Relaxed structures from a DFT study of Zn on Hf's site near the interface of amorphous HfO2 on amorphous InGaZnO4

They can include metastable forms and reference structures, such as a clean host or a free molecule. Learned potentials proposed many of the starting structures, and made any amorphous part.

A periodic cell (Ga20Hf39In20O160Zn21, charge +1, net moment 1 μB), relaxed in HSE06:
260
Lattice="11 0 0 0 11 0 0 0 26.3517" pbc="T T T"
O 7.876 1.061 0.036
O 6.066 8.426 0.177
In 1.686 9.37 0.211
O 5.326 0.131 0.483
O 4.386 5.795 0.46
O 3.457 8.401 0.568
Ga 0.942 4.315 0.682
In 9.476 2.193 0.905
O 10.434 5.61 0.891
Zn 5.218 2.087 0.977
O 0.209 7.993 1.101
O 7.725 9.794 1.529
O 7.224 5.473 1.745
Zn 7.012 7.544 1.687
In 4.846 9.579 1.81
In 1.91 1.056 1.91
O 1.898 5.388 1.917
In 9.743 9.549 1.897
O 0.753 10.315 1.858
O 0.857 2.885 1.998
Zn 7.27 0.609 2.05
O 3.687 2.157 2.202
In 3.668 6.626 2.238
O 6.653 2.455 2.314
Ga 9.049 5.531 2.257
O 8.835 7.472 2.342
Ga 0.682 6.759 2.417
O 9.272 3.684 2.639
O 9.257 0.919 2.671
O 5.362 7.788 2.809
O 3.225 10.462 2.799
Zn 2.969 3.785 2.896
Zn 6.22 4.222 2.929
O 2.016 7.842 3.056
O 5.873 10.861 3.376
O 4.521 4.903 3.456
O 10.517 5.937 3.626
Ga 1.646 9.625 3.563
Zn 4.251 0.94 3.714
Zn 8.181 2.457 3.84
In 0.137 3.854 3.793
O 10.351 9.31 3.943
O 1.248 0.62 4.094
In 9.153 7.616 4.541
In 10.22 0.392 4.604
O 2.021 4.042 4.578
O 7.694 6.018 4.562
In 5.816 7.216 4.779
Ga 6.864 10.398 4.833
O 3.698 6.853 4.93
O 6.796 3.294 5.012
O 7.316 8.672 4.957
O 8.198 0.679 5.239
O 10.239 2.647 5.194
O 3.762 1.704 5.401
O 2.092 9.439 5.405
In 3.654 4.858 5.545
Ga 7.277 4.825 5.897
In 2.04 0.617 6.09
Zn 5.456 2.164 6.064
Ga 3.021 8.032 6.119
O 5.991 0.089 6.314
O 5.652 5.626 6.304
O 9.937 7.503 6.48
O 10.987 10.743 6.498
O 4.779 8.473 6.704
Zn 0.404 8.795 6.777
Ga 10.655 3.048 6.948
Ga 7.755 0.971 7.091
O 0.084 4.763 7.433
O 8.338 4.891 7.407
O 1.843 7.435 7.373
Ga 4.893 10.147 7.46
O 1.018 1.918 7.601
O 3.312 4.52 7.562
Ga 9.772 6.086 7.594
O 6.493 2.245 7.699
Zn 5.551 6.963 7.741
O 3.145 10.692 7.694
O 9.212 2.165 7.768
Zn 1.759 5.614 8.082
O 8.467 10.587 8.071
In 10.403 0.379 8.435
O 7.181 7.293 8.703
O 0.599 9.525 8.838
In 7.81 3.452 8.93
O 5.755 10.413 9.029
Zn 2.037 2.256 9.167
Ga 4.209 4.532 9.258
O 4.508 6.434 9.269
O 10.243 6.66 9.339
In 7.557 9.202 9.272
Ga 2.38 9.992 9.253
Zn 5.506 1.386 9.454
O 3.941 2.684 9.552
O 6.111 4.482 10.005
O 3.633 8.9 10.016
O 2.397 5.395 10.11
Ga 10.894 8.321 10.066
O 2.155 0.462 10.277
O 7.18 1.956 10.29
O 10.093 0.899 10.396
Ga 3.151 7.133 10.548
O 8.996 3.96 10.623
In 6.324 6.602 10.552
O 9.273 9.014 10.601
Ga 9.614 5.686 10.791
O 1.359 2.745 10.951
O 1.384 7.894 11.073
O 6.481 8.783 11.093
Ga 4.905 9.835 11.117
O 5.03 0.661 11.3
In 8.334 0.683 11.381
Zn 0.646 0.604 11.552
In 3.381 1.839 11.575
Ga 1.699 4.403 11.627
O 8.165 6.431 11.621
Zn 6.786 3.368 11.695
O 10.991 5.202 11.908
O 4.543 6.736 11.875
O 3.479 3.914 12.157
In 9.861 3.247 12.48
In 8.575 8.449 12.534
O 0.297 9.958 12.583
O 4.23 9.415 12.799
O 7.931 2.177 12.907
Ga 4.455 5.224 12.882
Ga 1.04 8.324 12.955
O 8.116 10.515 13.027
O 10.77 1.565 13.192
O 6.18 4.533 13.159
O 2.642 1.025 13.332
O 10.379 7.482 13.349
O 2 6.705 13.453
Zn 5.523 8.266 13.503
O 1.154 3.917 13.597
Zn 7.755 5.812 13.717
O 7.229 7.647 13.839
O 9.377 4.613 13.997
Zn 10.255 10.728 13.951
Hf 0.221 5.73 14.124
Zn 3.254 10.323 14.152
Hf 1.413 2.119 14.459
Hf 7.43 0.981 14.642
O 4.251 5.521 14.71
O 1.836 8.855 14.756
O 5.656 2.264 15.077
Hf 2.982 7.139 15.263
O 4.709 8.215 15.336
Hf 5.67 4.244 15.376
O 8.967 10.903 15.412
O 0.656 0.316 15.538
O 8.434 2.364 15.747
O 7.334 5.217 15.691
O 6.086 10.842 15.732
O 2.865 2.606 15.85
O 1.638 5.672 15.824
O 0.09 2.792 15.935
O 10.197 6.015 15.913
O 3.348 10.733 16.071
Hf 9.18 4.277 16.191
Hf 4.505 1.268 16.512
Hf 10.005 1.161 16.607
Hf 1.29 9.725 16.707
Hf 5.83 9.051 16.779
O 7.497 8.043 16.938
O 2.397 7.852 17.14
O 10.8 8.254 17.139
O 5.377 4.28 17.317
Hf 0.586 6.397 17.441
Hf 1.745 3.334 17.472
O 10.862 4.327 17.655
O 10.438 10.589 17.846
O 5.078 7.421 17.911
O 8.299 4.614 17.967
O 5.82 1.46 18.053
Hf 6.753 6.117 18.118
Hf 9.032 8.755 18.134
O 9.318 1.96 18.349
O 3.465 2.282 18.27
O 2.233 10.218 18.365
O 2.083 5.137 18.544
O 5.08 9.918 18.546
O 1.021 1.927 18.603
O 7.926 10.385 18.582
Hf 3.508 8.502 18.963
Hf 5.213 3.23 19.105
O 8.122 7.17 19.188
Hf 9.8 3.772 19.307
O 10.575 6.11 19.328
Hf 9.612 0.388 19.673
Hf 2.537 0.829 19.678
O 5.843 5.29 19.674
O 1.66 7.752 19.693
Hf 6.251 0.261 19.753
O 9.964 8.932 19.974
O 6.792 2.467 20.163
O 4.518 1.245 20.426
Hf 1.369 5.737 20.368
O 0.476 0.161 20.619
O 8.614 4.75 20.564
O 4.246 7.557 20.621
O 4.116 3.862 20.718
O 0.402 4.002 20.7
O 2.988 9.916 20.65
O 9.615 2.197 20.828
O 8.026 0.114 20.94
Hf 9.248 6.668 20.903
Hf 0.785 9.099 21.017
O 2.243 2.018 21.312
Hf 4.71 5.688 21.542
O 5.847 9.985 21.592
Hf 7.563 3.435 21.737
O 0.155 7.006 21.741
O 7.848 7.782 21.84
Hf 0.367 2.211 21.866
O 2.553 5.91 21.973
Hf 4.181 8.973 22.183
Hf 4.126 2.472 22.25
O 6.53 5.1 22.274
Hf 7.831 9.727 22.415
O 2.053 8.648 22.583
O 9.977 9.511 22.569
O 6.12 2.334 22.867
O 8.979 5.634 22.874
O 5.122 7.254 22.976
O 4.168 4.302 23.223
O 0.476 0.786 23.442
O 3.501 0.809 23.438
O 8.6 2.892 23.379
Hf 1.53 6.928 23.434
O 0.303 3.358 23.518
Hf 7.252 6.658 23.52
O 2.951 2.058 23.93
O 8.357 0.001 24.035
O 7.154 8.674 24.135
O 4.087 9.211 24.273
Hf 9.675 4.401 24.372
Hf 10.311 10.365 24.354
O 0.117 5.991 24.605
Hf 7.159 2.095 24.697
O 3.005 6.404 24.69
O 5.992 0.289 24.774
O 5.888 5.875 24.901
O 0.593 8.63 24.87
Hf 1.091 1.97 25.017
Hf 4.029 4.524 25.215
Zn 4.033 10.959 25.162
O 8.5 6.294 25.269
Hf 4.63 7.541 25.282
O 5.498 3.085 25.671
O 8.215 3.616 25.71
Hf 7.313 9.985 25.807
O 10.693 0.75 25.912
O 2.299 3.651 25.884
Hf 10.174 7.253 25.86
O 9.278 9.177 25.859
O 10.74 3.318 25.962
O 2.324 0.448 26.124
Zn 6.98 5.021 26.259

A periodic cell (Ga20Hf39In20O160Zn21), relaxed in HSE06:
260
Lattice="11 0 0 0 11 0 0 0 26.3517" pbc="T T T"
O 6.054 8.403 0.164
In 1.693 9.371 0.196
O 5.378 0.079 0.493
O 4.399 5.792 0.477
O 3.436 8.366 0.61
Ga 0.978 4.276 0.668
In 9.524 2.135 0.828
Zn 5.234 2.019 0.942
O 10.461 5.597 0.872
O 0.208 7.985 1.086
O 7.717 9.769 1.519
Zn 6.994 7.494 1.641
O 7.23 5.43 1.677
In 4.841 9.591 1.805
In 1.916 1.036 1.942
O 1.907 5.37 1.902
In 9.735 9.531 1.874
O 0.751 10.29 1.873
Zn 7.246 0.582 2.029
O 0.888 2.874 2.009
O 3.708 2.138 2.207
Ga 9.052 5.497 2.205
In 3.65 6.645 2.222
O 6.647 2.44 2.316
O 8.819 7.434 2.316
Ga 0.667 6.728 2.386
O 9.252 0.907 2.63
O 9.287 3.658 2.596
Zn 6.184 4.218 2.839
O 5.362 7.781 2.797
O 3.222 10.438 2.842
Zn 2.978 3.773 2.881
O 1.983 7.805 3.078
O 5.884 10.85 3.404
O 4.527 4.904 3.457
O 10.506 5.913 3.608
Ga 1.635 9.595 3.558
Zn 4.269 0.932 3.717
Zn 8.155 2.459 3.774
In 0.134 3.837 3.777
O 10.314 9.294 3.935
O 1.231 0.61 4.102
O 7.679 5.982 4.542
In 9.139 7.582 4.512
In 10.203 0.38 4.583
O 2.024 4.029 4.569
In 5.811 7.178 4.751
Ga 6.867 10.364 4.848
O 3.697 6.843 4.941
O 6.816 3.241 5.038
O 7.306 8.633 4.978
O 8.2 0.644 5.243
O 10.241 2.638 5.186
O 3.761 1.681 5.412
O 2.061 9.415 5.413
In 3.651 4.842 5.539
Ga 7.272 4.794 5.884
In 2.027 0.602 6.085
Zn 5.46 2.141 6.06
Ga 3.011 8.019 6.127
O 5.997 0.065 6.332
O 5.649 5.601 6.302
O 9.928 7.48 6.461
O 10.97 10.735 6.494
O 4.759 8.464 6.727
Zn 0.387 8.784 6.751
Ga 10.65 3.035 6.937
Ga 7.753 0.96 7.084
O 0.075 4.748 7.436
O 8.328 4.882 7.403
O 1.827 7.424 7.378
Ga 4.881 10.137 7.471
O 1.01 1.907 7.601
O 3.304 4.515 7.561
Ga 9.764 6.073 7.585
O 6.484 2.224 7.713
Zn 5.548 6.947 7.73
O 3.133 10.687 7.696
O 9.206 2.157 7.764
Zn 1.749 5.604 8.078
O 8.454 10.585 8.09
In 10.397 0.37 8.431
O 7.172 7.284 8.703
O 0.586 9.516 8.837
In 7.806 3.442 8.926
O 5.735 10.401 9.049
Zn 2.029 2.248 9.165
Ga 4.201 4.526 9.255
O 4.505 6.427 9.27
O 10.232 6.65 9.334
In 7.545 9.191 9.276
Ga 2.364 9.983 9.251
Zn 5.503 1.385 9.454
O 3.931 2.68 9.553
O 6.104 4.472 10.001
O 3.617 8.891 10.014
O 2.389 5.389 10.111
Ga 10.883 8.311 10.063
O 2.147 0.455 10.278
O 7.177 1.951 10.295
O 10.092 0.892 10.395
Ga 3.143 7.126 10.549
O 8.994 3.95 10.62
In 6.316 6.59 10.55
O 9.262 9 10.603
Ga 9.607 5.676 10.789
O 1.352 2.742 10.949
O 1.372 7.886 11.073
O 6.466 8.769 11.095
Ga 4.897 9.837 11.102
O 5.022 0.664 11.302
In 8.334 0.676 11.379
Zn 0.642 0.604 11.561
In 3.371 1.839 11.575
Ga 1.691 4.399 11.631
O 8.157 6.42 11.618
Zn 6.773 3.359 11.697
O 10.985 5.195 11.909
O 4.535 6.726 11.882
O 3.468 3.91 12.16
In 9.855 3.241 12.486
In 8.565 8.439 12.539
O 0.284 9.952 12.58
O 4.214 9.418 12.784
O 7.922 2.169 12.907
Ga 4.447 5.213 12.897
Ga 1.029 8.319 12.956
O 8.103 10.506 13.02
O 10.765 1.563 13.199
O 6.166 4.516 13.161
O 2.626 1.029 13.33
O 10.368 7.476 13.349
O 1.991 6.696 13.449
Zn 5.499 8.242 13.467
O 1.147 3.909 13.608
Zn 7.735 5.795 13.72
O 7.208 7.634 13.831
O 9.375 4.609 13.997
Zn 10.251 10.724 13.956
Hf 0.212 5.725 14.13
Zn 3.238 10.322 14.14
Hf 1.413 2.117 14.485
Hf 7.413 0.985 14.639
O 4.237 5.51 14.722
O 1.824 8.849 14.746
O 5.636 2.26 15.115
Hf 2.965 7.143 15.265
O 4.701 8.194 15.312
Hf 5.651 4.239 15.417
O 8.943 10.896 15.405
O 0.638 0.313 15.529
O 8.421 2.363 15.738
O 7.331 5.194 15.671
O 6.065 10.838 15.714
O 1.631 5.678 15.826
O 2.86 2.593 15.883
O 10.19 6.015 15.915
O 0.083 2.785 15.955
O 3.303 10.73 16.054
Hf 9.174 4.277 16.202
Hf 4.511 1.23 16.552
Hf 9.985 1.156 16.596
Hf 5.819 9.034 16.746
Hf 1.309 9.743 16.724
O 7.501 8.048 16.941
O 2.401 7.87 17.146
O 10.8 8.265 17.133
O 5.383 4.326 17.356
Hf 0.586 6.411 17.446
Hf 1.752 3.341 17.509
O 10.874 4.342 17.659
O 10.458 10.607 17.846
O 5.09 7.457 17.946
O 8.301 4.643 17.964
O 5.851 1.518 18.051
Hf 9.039 8.768 18.132
Hf 6.744 6.137 18.16
O 9.332 1.988 18.328
O 3.481 2.275 18.302
O 5.024 10.014 18.396
O 2.229 10.251 18.39
O 2.092 5.159 18.553
O 7.952 10.418 18.553
O 1.039 1.974 18.681
Hf 3.524 8.544 19.014
Hf 5.221 3.25 19.159
O 8.12 7.2 19.203
Hf 9.819 3.799 19.316
O 10.589 6.14 19.327
Hf 6.286 0.246 19.7
Hf 9.629 0.423 19.672
Hf 2.584 0.842 19.708
O 5.823 5.324 19.709
O 1.663 7.803 19.711
O 9.962 8.926 19.97
O 6.831 2.564 20.177
Hf 1.377 5.782 20.378
O 4.58 1.268 20.474
O 8.63 4.81 20.541
O 0.49 0.173 20.62
O 0.43 4.031 20.706
O 4.216 7.565 20.656
O 3.07 9.976 20.669
O 9.662 2.221 20.788
O 4.118 3.873 20.78
O 8.04 0.175 20.931
Hf 9.252 6.726 20.913
Hf 0.752 9.129 21.064
O 5.934 9.717 21.102
O 2.292 1.974 21.388
Hf 4.678 5.724 21.566
Hf 7.568 3.549 21.747
O 0.16 7.034 21.758
Hf 0.391 2.217 21.852
O 7.87 7.802 21.887
O 2.546 5.917 21.996
Hf 4.279 9.081 22.229
Hf 4.135 2.463 22.346
O 6.503 5.179 22.292
Hf 7.685 9.788 22.381
O 10.012 9.541 22.542
O 2.107 8.673 22.56
O 6.153 2.459 22.892
O 8.97 5.591 22.872
O 5.106 7.343 23.025
O 5.846 10.759 23.096
O 8.683 2.874 23.304
O 4.128 4.281 23.262
O 0.518 0.778 23.411
Hf 1.56 6.973 23.448
O 0.414 3.354 23.501
Hf 7.281 6.677 23.562
O 8.371 0.07 24.018
O 3.198 1.691 23.985
O 7.212 8.671 24.171
Hf 9.756 4.371 24.347
O 3.975 9.289 24.348
Hf 10.292 10.383 24.324
O 5.917 0.212 24.464
Hf 7.266 2.024 24.585
O 0.127 6.002 24.579
O 3.003 6.402 24.713
O 5.888 5.89 24.901
O 0.597 8.631 24.856
Hf 1.268 1.923 24.956
Zn 4.001 0.153 25.113
Hf 4.078 4.513 25.253
O 8.519 6.269 25.277
Hf 4.598 7.573 25.28
O 8.294 3.549 25.647
O 5.578 3.102 25.693
Hf 10.176 7.257 25.841
Hf 7.264 9.984 25.807
O 10.758 0.759 25.871
O 10.825 3.288 25.926
O 2.372 3.607 25.904
O 9.273 9.195 25.856
O 2.334 0.424 26.205
Zn 6.979 4.899 26.2
O 7.836 1.024 26.345

A periodic cell (Ga20Hf39In20O160Zn21), relaxed in HSE06:
260
Lattice="11 0 0 0 11 0 0 0 26.3517" pbc="T T T"
O 7.958 1.057 0.018
O 6.073 8.431 0.136
In 1.737 9.391 0.197
O 4.406 5.797 0.478
O 3.464 8.366 0.62
O 5.474 0.093 0.678
Ga 0.971 4.269 0.668
In 9.53 2.183 0.886
O 10.454 5.582 0.875
Zn 5.21 2.027 0.971
O 0.258 7.973 1.09
O 7.745 9.763 1.536
Zn 7.051 7.605 1.644
O 7.244 5.496 1.696
In 1.933 1.037 1.938
O 1.918 5.365 1.899
In 9.762 9.544 1.864
In 4.832 9.591 1.866
O 0.774 10.296 1.867
Zn 7.214 0.57 2.032
O 0.87 2.867 2.009
O 3.702 2.154 2.237
Ga 9.062 5.518 2.234
In 3.671 6.647 2.229
O 6.649 2.464 2.323
O 8.867 7.455 2.336
Ga 0.698 6.733 2.403
O 9.285 3.68 2.628
O 9.247 0.932 2.675
Zn 6.19 4.251 2.79
O 5.39 7.783 2.8
Zn 2.982 3.795 2.891
O 3.215 10.446 2.879
O 2.014 7.808 3.097
O 4.544 4.92 3.456
O 5.891 10.858 3.473
O 10.535 5.921 3.621
Ga 1.616 9.597 3.58
Zn 4.274 0.938 3.745
Zn 8.136 2.456 3.776
In 0.144 3.841 3.791
O 10.376 9.303 3.936
O 1.237 0.622 4.113
In 9.176 7.597 4.523
In 10.21 0.4 4.595
O 2.037 4.053 4.577
O 7.718 5.982 4.552
In 5.847 7.172 4.748
Ga 6.885 10.365 4.896
O 3.731 6.855 4.957
O 7.334 8.631 4.997
O 6.84 3.225 5.079
O 10.263 2.65 5.209
O 8.219 0.636 5.287
O 3.767 1.698 5.437
O 2.067 9.419 5.434
In 3.674 4.851 5.545
Ga 7.297 4.792 5.888
In 2.033 0.614 6.093
Zn 5.47 2.145 6.082
Ga 3.033 8.029 6.137
O 5.674 5.605 6.305
O 6.013 0.072 6.379
O 9.95 7.493 6.474
O 10.978 10.745 6.508
O 4.772 8.479 6.752
Zn 0.411 8.797 6.76
Ga 10.659 3.048 6.956
Ga 7.76 0.976 7.112
O 8.341 4.897 7.418
O 1.849 7.434 7.391
O 0.088 4.76 7.455
Ga 4.884 10.147 7.502
O 1.017 1.916 7.617
O 3.321 4.524 7.567
Ga 9.777 6.085 7.595
O 6.484 2.236 7.743
Zn 5.56 6.952 7.731
O 3.138 10.704 7.712
O 9.214 2.173 7.784
Zn 1.765 5.614 8.077
O 8.457 10.604 8.128
In 10.406 0.381 8.44
O 7.178 7.293 8.716
O 0.592 9.525 8.85
In 7.811 3.458 8.937
O 5.731 10.408 9.09
Zn 2.032 2.258 9.178
Ga 4.208 4.537 9.261
O 4.512 6.437 9.275
O 10.232 6.665 9.346
In 7.551 9.198 9.292
Ga 2.367 9.995 9.261
Zn 5.509 1.403 9.472
O 3.933 2.694 9.571
O 6.104 4.483 10.018
O 3.619 8.901 10.02
O 2.397 5.4 10.119
Ga 10.887 8.322 10.072
O 2.155 0.465 10.292
O 7.185 1.966 10.308
O 10.105 0.902 10.404
O 8.996 3.965 10.631
In 6.315 6.599 10.557
Ga 3.145 7.138 10.55
O 9.265 9.008 10.616
Ga 9.605 5.693 10.798
O 1.347 2.755 10.959
O 1.373 7.891 11.084
O 6.471 8.774 11.113
Ga 4.905 9.855 11.098
O 5.029 0.684 11.326
In 8.345 0.69 11.382
Zn 0.648 0.601 11.571
In 3.372 1.851 11.586
Ga 1.686 4.414 11.631
O 8.153 6.428 11.632
Zn 6.774 3.369 11.707
O 10.984 5.213 11.916
O 4.533 6.737 11.89
O 3.453 3.918 12.185
In 9.857 3.255 12.488
In 8.551 8.446 12.542
O 0.279 9.953 12.589
O 4.21 9.426 12.777
O 7.915 2.179 12.916
Ga 4.442 5.224 12.897
Ga 1.018 8.317 12.961
O 8.104 10.517 13.019
O 10.738 1.56 13.196
O 6.164 4.532 13.17
O 2.599 1.027 13.322
O 10.356 7.48 13.362
O 1.982 6.691 13.457
Zn 5.49 8.25 13.466
O 1.114 3.905 13.614
Zn 7.736 5.813 13.73
O 7.2 7.649 13.848
Zn 10.214 10.723 13.945
O 9.361 4.616 14.004
Hf 0.202 5.729 14.139
Zn 3.22 10.318 14.123
Hf 1.381 2.108 14.476
Hf 7.392 0.995 14.634
O 4.233 5.517 14.725
O 1.81 8.842 14.749
O 5.611 2.269 15.089
Hf 2.958 7.138 15.267
O 4.687 8.205 15.315
Hf 5.653 4.248 15.402
O 8.914 10.898 15.406
O 0.609 0.311 15.521
O 8.392 2.368 15.748
O 7.324 5.213 15.691
O 6.037 10.842 15.699
O 1.622 5.673 15.837
O 2.834 2.596 15.862
O 10.182 6.013 15.927
O 0.054 2.781 15.954
O 3.269 10.742 16.032
Hf 9.166 4.275 16.205
Hf 4.469 1.243 16.514
Hf 9.958 1.15 16.598
Hf 5.82 9.04 16.742
Hf 1.281 9.742 16.707
O 7.491 8.023 16.946
O 2.393 7.866 17.145
O 10.786 8.255 17.14
O 5.36 4.341 17.338
Hf 1.734 3.341 17.492
Hf 0.575 6.404 17.461
O 10.857 4.331 17.666
O 10.447 10.599 17.829
O 5.084 7.461 17.937
O 5.845 1.547 17.993
O 8.29 4.622 17.972
Hf 6.753 6.133 18.138
Hf 9.025 8.755 18.132
O 9.308 1.952 18.345
O 3.467 2.279 18.271
O 5.011 10.019 18.387
O 2.218 10.245 18.364
O 7.921 10.409 18.512
O 2.08 5.145 18.551
O 1.024 1.971 18.667
Hf 3.497 8.523 18.971
Hf 5.197 3.272 19.127
O 8.128 7.181 19.21
Hf 9.809 3.748 19.318
O 10.571 6.123 19.338
Hf 6.285 0.342 19.612
Hf 9.621 0.368 19.681
Hf 2.553 0.833 19.69
O 5.828 5.305 19.692
O 1.629 7.774 19.678
O 9.949 9.025 19.959
O 6.801 2.509 20.138
O 4.545 1.242 20.422
Hf 1.371 5.756 20.384
O 0.487 0.169 20.616
O 8.614 4.738 20.551
O 4.16 7.5 20.609
O 0.408 4.008 20.704
O 2.965 9.928 20.658
O 9.635 2.172 20.814
O 4.096 3.865 20.751
O 7.994 0.097 20.918
Hf 9.245 6.63 20.931
Hf 0.769 9.115 21.037
O 5.772 9.694 20.969
O 2.275 1.968 21.37
Hf 4.683 5.69 21.559
O 0.148 7.014 21.743
Hf 7.542 3.471 21.757
Hf 0.378 2.19 21.866
O 7.893 7.79 21.864
O 2.529 5.891 22.006
Hf 4.144 8.961 22.213
Hf 4.117 2.458 22.323
O 6.515 5.144 22.281
O 5.776 10.322 22.298
Hf 7.949 9.74 22.451
O 2.074 8.634 22.58
O 10.059 9.511 22.562
O 6.112 2.403 22.843
O 8.977 5.596 22.879
O 5.1 7.301 22.986
O 4.133 4.274 23.249
O 8.622 2.874 23.346
O 0.557 0.758 23.414
O 0.394 3.329 23.507
Hf 1.529 6.922 23.471
Hf 7.279 6.676 23.553
O 3.212 1.687 23.961
O 8.491 10.998 24.032
O 7.241 8.681 24.139
O 4.019 9.294 24.323
Hf 9.729 4.337 24.371
Hf 10.377 10.368 24.402
O 0.115 5.97 24.598
O 6.07 0.349 24.653
Hf 7.145 2.047 24.676
O 3.009 6.412 24.71
O 5.885 5.902 24.896
O 0.635 8.59 24.869
Zn 4.159 0.187 25.03
Hf 1.315 1.901 24.96
Hf 4.076 4.536 25.25
O 8.51 6.304 25.272
Hf 4.615 7.594 25.298
O 5.552 3.114 25.711
O 8.29 3.603 25.706
Hf 7.251 10.059 25.788
O 10.884 0.699 25.9
O 10.829 3.249 25.928
O 2.375 3.616 25.899
Hf 10.188 7.252 25.867
O 9.319 9.188 25.885
O 2.458 0.419 26.199
Zn 7.029 5.002 26.213
